Formula, Space group, Case, Functional, Surface energy per unit area [J m⁻²]
rhombohedral Ba2RhGa, R3m, (0001) surface, r²SCAN+rVV10, 0.3
hexagonal GdMgGa, P-62m, (0001) surface, r2SCAN, 1.3
cubic Fe3Ni13, Im-3m, (100) surface, r2SCAN, 2.6
BaNiTeO6, P312, "(11-22) surface, no spin", r²SCAN+U, 1.1
cubic MgTiAu2, Fm-3m, (211) surface, r2SCAN, 1.4
chalcopyrite lithium gallium ditelluride, -, (102) surface, r²SCAN+rVV10, 0.5
orthorhombic Sc3SbTe2, Cmcm, (311) surface, r²SCAN+rVV10, 1.0
K(HF)(H2PO4), P21/c, (010) surface, r2SCAN, 0.2